Calculated properties

Crystal	Symmetry	Method	Average Ru-site bond length (12 nearest neighbors) [angstrom]
RuPtNi4	C2/m	PBEsol	2.534
Ru6AgCu	C2/m	PBEsol	2.675
FeRu2Co2Pt4	Cm	r2SCAN	2.699